{"compound": "dried amorphous SiO₂ surface with strained, exposed Si and a free OH density of 1.4 nm⁻²", "system": "reacted CF2 (inserted into a surface Si-O bond), coverage = 0.69/nm2", "method": "r2SCAN on r2SCAN+rVV10 geometries", "remark": "one small patch, and a learned potential made the glass; the surface is metastable, as it has a lower form; other products may be lower", "E_vac(with adsorbate) − E_vac(without adsorbate) [eV]": 0.07}
{"compound": "a-Al₂O₃ (7.2 F/nm²)", "system": "intact adsorbed acetylacetone (enol), coverage = 0.90/nm2", "method": "r2SCAN on r2SCAN+rVV10 geometries", "remark": "one small patch, and a learned potential made the glass; the surface is metastable, as it has a lower form", "E_vac(with adsorbate) − E_vac(without adsorbate) [eV]": -1.30}
{"compound": "Si(100)-(2×1), with one H on each dimer atom", "system": "adsorbed product of the step Si-H* + SiH(NMe2)3 → Si-SiH(NMe2)2* + HNMe2, coverage 0.85 per nm²", "method": "r2SCAN on r2SCAN+rVV10 geometries", "remark": "the product may have lower forms", "E_vac(with adsorbate) − E_vac(without adsorbate) [eV]": -0.45}
{"compound": "clean Ge(100)-p(2×2) with buckled dimers", "system": "intact adsorbed MoO2Cl2, coverage = 0.78/nm2", "method": "r2SCAN on r2SCAN+rVV10 geometries", "E_vac(with adsorbate) − E_vac(without adsorbate) [eV]": 0.44}